Calculations on Hᵢ in MnAlBO₄ (Pnma) with r²SCAN+U yield a binding energy of one added H atom of -2.19 eV, a volume that one added H atom takes up of 1.6 Å³ and a change of the cell's net moment with one H atom added of 1 μB.